Ta2S5 (space group Cmmm); MS2; density of states within about 0.2 eV of the Fermi energy 0.494 states/eV per atom
HfZrN2 (space group P4/mmm); rSCAN; density of states within about 0.2 eV of the Fermi energy 0.304 states/eV per atom; Fermi-surface average of v_F 10.26 10⁵ m/s
CdPbO2 (space group Pmma); DFT (LDA) (remark: doubtful); density of states within about 0.2 eV of the Fermi energy 0.075 states/eV per atom
LaI2 (space group I4/mmm); PBE+D3(BJ); density of states within about 0.2 eV of the Fermi energy 0.403 states/eV per atom; Fermi-surface average of v_F 4.308 10⁵ m/s; Drude plasma energy ħω_p averaged over directions 2.453 eV; Drude ħω_p (ab-plane component) 2.952 eV; c-axis Drude plasma frequency 0.785 eV; ρ × λ (directional average) 37.50 10⁻¹⁶ Ω m²
B2NP (space group P-3m1); LAK; density of states within about 0.2 eV of the Fermi energy 0.265 states/eV per atom
BiInZr2Te2 (space group P-4m2); DFT-PBE (remark: doubtful); density of states within about 0.2 eV of the Fermi energy 0.243 states/eV per atom
Al2CuAg (space group P-6m2), -1% (0001) biaxial strain; DFT-r2SCAN; density of states within about 0.2 eV of the Fermi energy 0.208 states/eV per atom; ⟨σ_∥⟩ (tension positive) -2.489 GPa
Pt3Mg3As4 (space group P-43m); DFT-PBEsol; density of states within about 0.2 eV of the Fermi energy 0.521 states/eV per atom